DFT results

- double perovskite Cs2AgInF6 (space group Fm-3m): r2SCAN+rVV10 shear modulus 17 GPa, Young's modulus 45 GPa